Computed values

DFT (r2SCAN) gives Ba2Sr3Ge4 in P21/c a volume of 33.1 Å³ per atom.
DFT (r2SCAN) predicts that Rb$_2$NaAl$_2$(PO$_4$)$_3$ in No. 14 has an electrons per atom (filled shells, O 2p) of 5.1 and a band centre from the valence band top (filled shells, O 2p) of -2.85 eV.
r2SCAN+rVV10 gives C$_4$H$_6$N$_{11}$NaO$_2$ in No. 15 an electrons per atom (filled shells, H 1s) of 0.5 and a band centre from the valence band top (filled shells, H 1s) of -7.10 eV.
DFT (r2SCAN) predicts that NiCuIn$_4$ in No. 140 has a permittivity at 633 nm (ε1) of -14 and a permittivity at 633 nm (ε2) of 25.
r2SCAN+rVV10 shifted to the HSE06 gap gives Li$_2$PoBr$_6$ in No. 162 a refractive index at long wavelengths of 2.25, an electronic permittivity of 5.08, a refractive index at 589 nm of 2.42, a birefringence at long wavelengths of 0.069, a birefringence at 589 nm of 0.085 and a Abbe number of 9.4.
DFT (r2SCAN) predicts that CaY$_4$In$_5$ in No. 123 (remark: metallic, and in good metals electrons carry most of the heat) has a bulk over shear modulus of 2.37, a longitudinal sound speed of 3.79 km/s, a transverse sound speed of 1.97 km/s, a mean sound speed of 2.21 km/s, a Debye temperature of 219 K and a minimum lattice thermal conductivity of 0.48 W/(m K).
DFT (r2SCAN) predicts that Ba$_2$PtGe in No. 38 has an interband ε2 (0.5 eV) of 21, an interband ε2 (0.75 eV) of 18, an interband ε2 (1 eV) of 17, an interband ε2 (1.25 eV) of 13, an interband ε2 (1.5 eV) of 13 and an interband ε2 (2 eV) of 8.1.
DFT (r2SCAN) predicts that Co$_2$ZnGe in No. 225 has a colour CIELAB (L*) of 76, a colour CIELAB (a*) of -4, a colour CIELAB (b*) of 8 and a colour CIELAB (C*) of 9.
DFT (r2SCAN) predicts that YCu$_{11}$Al in No. 12 has a states at the Fermi level per eV per atom of its element (Y 4d) of 0.74, a states at the Fermi level per eV per atom of its element (Cu 3d) of 0.10 and a states at the Fermi level per eV per atom of its element (Al 3p) of 0.57.
hybrid DFT (HSE06) predicts that K$_3$InV$_2$O$_8$ in No. 164 has a theoretical least direct gap of 5.08 eV and a theoretical band gap with spin-orbit coupling of 5.08 eV.
r2SCAN+rVV10 gives C$_{10}$H$_{15}$NO in No. 4 a distance to the next valence band of 0.00 eV.
r2SCAN+rVV10 gives CsTlRe$_2$O$_8$ in No. 164 a field gradient Vzz (Re) of 2.30 ×10²¹ V/m², a field gradient's asymmetry (Re) of 0.00, a quadrupole coupling size (Re) of 108 MHz and a highest NQR line (Re) of 32.4 MHz.